| compound | case | functional | remark | segregation energy from a substitutional site in bulk RuAl (negative if bound) (most stable site) [eV] |
|---|---|---|---|---|
| Ti substituting for Al at the coincidence interface of RuAl(110) with O-terminated α-quartz SiO2(0001) | one solute atom per 1.26 nm², matched at 10:6 surface cells, rotated by 0°, SiO2 strained by 1.1% and -1% | GGA-PBEsol | not checked against measurements; an idealized interface, with no sites tried inside the SiO2; the partner has distorted; the interface was relaxed in a higher electronic state | -0.21 |
| Ag substituting for Al at the Σ3 (111)[1-10] symmetric tilt grain boundary in RuAl with the CsCl structure | one segregated atom for every 0.62 nm² of boundary | GGA-PBEsol | not checked against measurements | -1.14 |